| crystal | case | theory | remark | result |
|---|---|---|---|---|
| the reaction Ru(cymene)(tmm)* → Ru(cyclo[C(CH(CH3)2)CHCHC(CH2)CHCH])(tmm)* + H* on Ru(0001) precovered with 10.1 H per nm² | 1.59 nm² cell, cymene: p-cymene, tmm: trimethylenemethane | RPBE//rev-vdW-DF2 | the search may have missed a lower arrangement of the layer; any barrier to entering the layer is left out | apparent activation barrier, referenced to the gas-phase reactant 1.76 eV |
| amorphous In-Ga-Zn oxide (In:Ga:Zn = 4:2:3) | In atom (neighbours O at 2.06, 2.09, 2.09 and 2.13 Å; nearest metal Zn at 3.20 Å; 2.48 Å from the defect) at an O vacancy (charge +2; the missing O was bonded to 1 In, 1 Ga and 1 Zn; nearest metals Zn at 2.1 Å, Ga at 2.4 Å, In at 2.5 Å, In at 3.0 Å and Zn at 3.0 Å) | r2SCAN ΔSCF | not checked against measurements; a learned potential made the glass; without the cell's charged background, about 0.2 eV higher per unit of positive charge | core-electron binding energy shift ΔCEBE of In 3d from the In mean in the defect-free film 0.55 eV |